MACE-MPA-0 (machine-learned potential) predicts that CoCuO4 (I41md) (at 8 GPa) has a volume per atom of 9.1 A^3/atom.

HSE06 hybrid DFT predicts that TlInP2S6 (P2_1, No. 4) has an average distance from the In site to its 5 nearest neighbors of 2.585 Å.